crystal, space group, method, result
K₄Li₂₅, "I4̄3m, cubic", r²SCAN, density 0.68 g/cm³; energy above competing phases 99 meV/atom; cohesive energy 1.38 eV/atom; states at Fermi level 0.45 per eV per atom
CeO₄Th, "I4₁/amd, tetragonal", r2SCAN+rVV10, density 8.67 g/cm³; energy above competing phases 8 meV/atom; cohesive energy 7.68 eV/atom